r²SCAN gives potassium neodymium technetium oxide (KNdTc2O6) (space group R32, No. 155) (remark: 4f moments left out) a magnetic moment of 0.00 μB per atom.
r2SCAN+rVV10 gives manganese platinum arsenide (Mn5PtAs2) (space group P-4m2, No. 115) (remark: the magnetic order is undecided) a magnetic moment of 0.00 μB per atom.
r²SCAN gives ordered Rb0.5Li0.5NO3 (space group Pc, No. 7) a shear modulus of 7 GPa and a Young's modulus of 18 GPa.
r2SCAN+U predicts that AgCo2O4 (space group R-3m) has a magnetic moment of 0.00 μB per atom.